First-principles data

DFT (r2SCAN) gives orthorhombic Ta$_{2}$W$_{2}$CN$_{3}$ (space group Imm2, #44) (-1.2% uniaxial strain along [100]) an a-axis lattice constant of 2.897 angstrom, a b-axis lattice constant of 11.46 angstrom, a lattice parameter c of 5.072 angstrom, a crystal density of 15.45 g/cm³, a ⟨d$_{NN}$⟩ of 2.196 angstrom and a minimum first-shell distance around C of 2.184 angstrom.

DFT-PBEsol predicts that orthorhombic La$_{2}$Se$_{2}$HI (space group Pmm2, #25) (-1% biaxial strain in the (100) plane) has an a-axis lattice constant of 4.021 angstrom, a b-axis lattice constant of 4.056 angstrom, a lattice parameter c of 9.559 angstrom, a crystal density of 6.004 g/cm³, a ⟨d$_{NN}$⟩ of 2.679 angstrom and a minimum first-shell distance around La of 2.249 angstrom.

DFT (r2SCAN) predicts that monoclinic Sc$_{3}$InAlN$_{5}$ (space group Cm, #8) (+2.4% biaxial strain in the (100) plane) has an a-axis lattice constant of 10.52 angstrom, a b-axis lattice constant of 3.231 angstrom, a lattice parameter c of 7.885 angstrom, a crystal density of 5.004 g/cm³, a ⟨d$_{NN}$⟩ of 2.167 angstrom and a minimum first-shell distance around N of 2.131 angstrom.

DFT-PBEsol predicts that 27R-carborundum (space group R3m, #160) (-1% uniaxial strain along [1-100]) has an a-axis lattice constant of 3.059 angstrom, a lattice parameter c of 68.09 angstrom, a crystal density of 3.239 g/cm³, a ⟨d$_{NN}$⟩ of 1.876 angstrom, a minimum first-shell distance around C of 1.875 angstrom and a d$_{max}$ from C to its first coordination shell of 1.894 angstrom. In the lab, unstrained SiC (27R, R3m) shows a = 3.08, c = 68 Å and a density of 3.21 g/cm³.